First-principles data

HSE gives defect complex of an oxygen vacancy and an added sulfur atom near the a-Al₂O₃/a-InGaZnO₄ heterointerface (a-InGaZnO₄ side of interface 1, d = 1.5 Å) (remark: one site in one model) an integrated spin density in charge state 0 of 0.00 μ_B, a minimum bond length at the S atom (S–Ga bond), charge state 0 of 2.253 angstrom and a net atomic charge on the S atom from IAO population analysis, charge state 0 of -0.35 e.
PBEsol on HSE06 geometries predicts that a Sn–vacancy defect pair (Sn_Hf–V_O) in m-hafnium oxide (charge -1, spin 1/2, on the O site with 3 Hf at a mean 2.08 Å, about C1 symmetry, nucleus: Sn with 3 O at 2.12 to 2.44 Å, part of the defect and with the most spin) (remark: the isotropic part lacks core polarization) has a ¹¹⁹Sn isotropic hyperfine parameter of -8311 MHz and a ¹¹⁹Sn dipolar hyperfine coupling T (A∥ = a_iso + 2T) of -291 MHz.
rev-vdW-DF2 predicts that B adlayer on the Cu(111) surface (0.9 nm² of surface per periodic cell) (remark: lies above a mixture of thinner and denser layers in rev-vdW-DF2) has an electron work function at a surface coverage of 17.7 nm⁻² of 5.13 eV, a layer-averaged Bader charge of the adsorbates at a surface density of 17.7 nm⁻² of -0.07 e, an electron work function at a surface coverage of 22.2 nm⁻² of 5.11 eV and a layer-averaged Bader charge of the adsorbates at a surface density of 22.2 nm⁻² of -0.07 e.
optB88-vdW//rev-vdW-DF2 predicts that the reaction C2H5* → CH3CH* + H* on Ru(10-15) (remark: the same calculation in rev-vdW-DF2 missed its lab check) has a forward activation barrier from the adsorbed reactant of 0.43 eV.
r2SCAN+rVV10 gives the reaction SiHCl3(g) → SiCl3* + H* (dissociative adsorption; SiCl3 goes to the Si rest atom and H to the Si adatom) at an adatom and the nearest rest atom (bare Si and bare Si) on clean Si(111)-2×2 with adatoms (calculated in a cell of 1.54 square nanometers) a change in the supercell dipole moment along the outward surface normal from the pre-reaction surface to the TS of -0.69 e Å, a transition-state Hirshfeld charge of the reacting hydrogen atom of -0.11 e and a change in the cell's outward dipole (with the products adsorbed, from the surface before the step) of -0.05 e Å.
DD-RSH-CAM gives As on Al's site in zinc-blende AlP (F-43m) an E(+2/+1) - E_VBM of 1.11 eV, an E_CBM - E(+2/+1) of 1.38 eV, an E(+1/0) - E_VBM of 1.57 eV and an E_CBM - E(+1/0) of 0.92 eV.
scalar-relativistic r2SCAN gives an isolated neutral He–Rh atom pair (lowest-lying state found, central collision (b = 0), energy in the centre-of-mass frame) (remark: not checked against measurements) a minimum interatomic separation R_min in a collision at 1000 eV of 0.2701 angstrom and a minimum interatomic separation R_min in a collision at 3000 eV of 0.1519 angstrom.
TASK on r2SCAN geometries gives hexagonal SiC (4H, P6₃mc) with 1.3×10²¹ Te atoms/cm³ occupying 2.78% of the Si positions (neutral impurity under periodic boundary conditions, cubic-like (k) site surrounded by 4 C, site-symmetry group m (C_s), cell held at the undoped r2SCAN lattice, without spin-orbit coupling) (remark: not checked against measurements; another form is close in energy, and other methods may prefer it) an energy separation of filled and empty bands in the doped crystal at the calculated k-points of 0.613 eV.
r²SCAN predicts that Ta at the Cu(111)/TaN(0001) coincidence interface with N-terminated WC-type TaN (solute replacing the most open Cu atom, one per 0.66 nm², 4:3 surface-cell coincidence, 30° rotation, strain on TaN -0.6% and -0.6%) (remark: not checked against measurements; an idealized interface, with no sites tried inside the TaN; the two sides sheared, so it depends on the coverage) has a segregation energy relative to a substitutional site in bulk Cu (negative = favorable segregation) of 0.03 eV.
harmonic transition-state theory on RPBE//rev-vdW-DF2 predicts that the reaction CH3C(C)O* → CH3CO* + C* on Rh(111) has a log10 of the forward rate coefficient in s⁻¹ at 200 °C of 6.3, a log10 of the forward rate coefficient in s⁻¹ at 300 °C of 7.5, a log10 of the forward rate coefficient in s⁻¹ at 400 °C of 8.3 and a log10 of the site-normalized backward rate constant in s⁻¹ at unit coverages, 300 °C of 5.7.
r2SCAN on HSE06 geometries predicts that an O–vacancy defect pair (O_C–V_Si) in 3C-silicon carbide (3C polytype, charge +1, spin 3/2, about C3v symmetry, nucleus: C with 4 Si at 1.88 to 1.89 Å, 2.92 Å from the atom with the most spin, mean of 6 alike) (remark: a state with opposed spins is lower; not HSE06's ground state; in a test radical the isotropic part was over 25% off the all-electron value) has a carbon-13 contact hyperfine coupling of 6.82 MHz and a ¹³C anisotropic hyperfine parameter b (A∥ = a + 2b) of 1.69 MHz.
LAK ΔSCF on r2SCAN geometries predicts that the metal atom (of those within 4 Å) whose 1s level changes most at an O vacancy (charge +2) in amorphous 2:3:1 indium-gallium-zinc oxide (remark: not checked against measurements; a learned potential made the glass; without the cell's charged background, about 0.2 eV higher per unit of positive charge; some sites include a lasting rearrangement of the glass) has a mean shift in Ga 2p core-electron binding energy (ΔCEBE) across 6 sites where the atom is gallium, measured from that element's average in the defect-free film of 0.29 eV, a Ga 2p CLS (min. of 6 Ga sites, site BE minus average Ga BE in the defect-free film) of -0.36 eV and a highest gallium 2p binding-energy shift among the 6 sites occupied by gallium, with that element's mean in the defect-free film taken as zero of 0.67 eV.
rev-vdW-DF2 predicts that adsorbed CH₂N on the Si-terminated (011) surface of MnP-type RhSi (axis convention b < a < c) (remark: this method missed its lab check) has an E_form (ref. CH₄(g), NH₃(g), H₂(g)) of 1.57 eV.
B2GP-PLYP-D3(BJ)//ωB97X-D3(BJ) predicts that the ionizing electron–MnI(CO) collision producing MnI + CO⁺ + 2e in the gas phase (remark: not checked against measurements; spin-contaminated) has a thermochemical onset at 0 K of 14.33 eV.
harmonic transition-state theory on optB88-vdW//rev-vdW-DF2 predicts that the reaction Ta(CH3CH(CH2)CH3)Cl4* → Ta(CH3C(CH2)CH3)Cl4* + H* on Al-terminated Al3Ta(110) (remark: the same calculation in rev-vdW-DF2 missed its lab check on barriers; the barrier may be too low, as DFT didn't follow the whole path) has a log10 of the forward rate coefficient in s⁻¹ at 200 °C of 5.8, a log10 of the forward rate coefficient in s⁻¹ at 300 °C of 7.1, a log10 of the forward rate coefficient in s⁻¹ at 400 °C of 7.9 and a log10 of the site-normalized backward rate constant in s⁻¹ at unit coverages, 300 °C of 9.7.
GGA-PBEsol gives Hf₀.₅Zr₀.₅O₂ (polar orthorhombic Pca2₁) doped with Y on 12.5% of the cation sublattice and charge-balanced by vacancies on 3.12% of O sites ((111) film, 0% biaxial strain, one Hf₁₄Zr₁₄Y₄O₆₂ SQS) (remark: not checked against measurements) a mean static dielectric constant at fixed strain of 26.0, a static dielectric constant normal to the film at fixed strain of 25.4, a mean electronic dielectric constant of 5.14, an ε_a at fixed strain (static, long axis) of 21.8, a constant-strain static dielectric constant, b-axis component of 26.2 and a static dielectric constant along the polar c axis at fixed strain of 29.9.
r²SCAN predicts that a B atom occupying a Zr lattice site in polar orthorhombic zirconia has an unpaired-electron count n_unp at a net charge of +3 of 0.0, an unpaired-electron count n_unp at a net charge of +2 of 1, an unpaired-electron count n_unp at a net charge of +1 of 0.0, an unpaired-electron count n_unp at a net charge of -1 of 0.0 and an on-site magnetic moment of B in the +2 charge state, integrated over the PAW sphere of -0.01 μ_B.
harmonic transition-state theory on RPBE//rev-vdW-DF2 predicts that the reaction Al(C2H5)3Cl* + RuCl3* → Al(C2H5)2Cl* + Ru(C2H5)Cl3* on Al-terminated RuAl(100) (remark: close to its periodic image, so may depend on the cell's size; the barrier may be far too high, as the path may not begin at the reactant's lowest pose; only an estimate, as no saddle converged) has a log10 of the site-normalized backward rate constant in s⁻¹ at unit coverages, 300 °C of -6.9.
HSE06 + Boltzmann transport with a constant mean free path predicts that orthorhombic PbMgCa (Pnma, no. 62) (at the r2SCAN equilibrium geometry, lattice constants ordered b < a < c) (remark: the same calculation in r2SCAN missed its lab check; its Fermi surface is small, so slight doping could change this greatly) has an ordinary low-field Hall coefficient R_H for B ∥ a at 295 K (negative for electrons) of -1280 ×10⁻¹⁰ m³/C, an ordinary Hall coefficient R_0 at 295 K in a weak field parallel to b (negative for electron-like carriers) of 772 ×10⁻¹⁰ m³/C, a 295 K low-field ordinary Hall coefficient (B along c, electrons negative, holes positive) of 519 ×10⁻¹⁰ m³/C and a direction-averaged ordinary low-field Hall coefficient R_H at 295 K (negative for electrons) of 3.26 ×10⁻¹⁰ m³/C.
HSE06 ΔSCF on r2SCAN geometries predicts that a Zn atom (neighbours O at 1.91, 1.94 and 2.21 Å; H at 1.55 Å; nearest metal Zn at 2.77 Å; 1.55 Å from the defect) at an O vacancy holding one H (charge -1; as H on metal; the missing O was bonded to 2 In and 1 Zn; nearest metals In at 2.1 Å, In at 2.1 Å, Zn at 2.2 Å, Zn at 2.7 Å and Zn at 3.6 Å) in low-density amorphous InGaZnO₄ (4.75 g/cm³) (remark: not checked against measurements; a learned potential made the glass; metals trap two of the electrons, and in HSE06 such forms are almost never as stable as charge +1; without the cell's charged background, about 0.2 eV higher per unit of positive charge) has a Zn 2p core-level shift (CLS) from the mean Zn binding energy in the pristine film of -0.42 eV.
PBEsol + Boltzmann transport with a constant relaxation time predicts that rhombohedral Mg₁₇Ba₂ (R3̄m, no. 166) (relaxed using the r2SCAN functional) (remark: the same calculation in r2SCAN missed its lab check on Hall coefficients for a constant mean free path) has an ordinary low-field Hall coefficient R_H for B ∥ a at 295 K (negative for electrons) of 1.60 ×10⁻¹⁰ m³/C, a 295 K low-field ordinary Hall coefficient (B along c, electrons negative, holes positive) of 8.18 ×10⁻¹⁰ m³/C and a direction-averaged ordinary low-field Hall coefficient R_H at 295 K (negative for electrons) of 3.79 ×10⁻¹⁰ m³/C.
HSE06 on r2SCAN geometries gives an O atom (bonded to 2 In and 2 Zn; 2.97 Å from the defect) at interstitial H (charge -1; as a hydroxyl; nearest metals Zn at 2.3 Å, Zn at 2.5 Å, In at 2.6 Å, In at 2.6 Å and In at 2.9 Å) in amorphous 3:1:2 indium-gallium-zinc oxide (remark: such values missed their lab check; a learned potential made the glass; it may ionize in a larger cell; metals trap two of the electrons, and in HSE06 such forms are almost never as stable as charge +1; the sign means little, as η is near 1) an electric quadrupole coupling constant C_Q of the O-17 nucleus of 2.56 MHz.
r²SCAN predicts that a Zr monovacancy in hexagonal Al₃Zr₄ (P6/mmm, no. 191) (remark: this method missed its lab check on diffusion in compounds; a lower path may exist; uses lower magnetic states in which it wasn't relaxed) has an E_m in the basal plane of 2.96 eV, an activation energy for diffusion in the basal plane (formation + migration), stoichiometric crystal at 300 °C of 5.28 eV and an activation energy for basal migration, measured from the lowest-lying metastable configuration on the path of 1.44 eV.
r2SCAN+rVV10 on rev-vdW-DF2 geometries gives an ordered monolayer of the aminosilane C22H49NSi (O-H* + R-SiMe2(NMe2) → O-SiMe2R* + HNMe2, R = octadecyl) on α-quartz SiO2(0001) with 9.7 geminal silanols per nm² (1.95 molecules per nm², 2 per cell) (remark: not checked against measurements) a monolayer formation energy per molecule from the uncoated substrate and the vapor (negative values favorable) of -1.87 eV.